rMS-RPBEl run on AgAlZr2 (P4/mmm, tetragonal) finished: DOS within ~0.4 eV of EF = 0.763 states/eV per atom
r²SCAN+SOC run on Ti3Pd4 (I4/mmm), (101) surface, 9.6 Å film finished: electron work function = 4.1 eV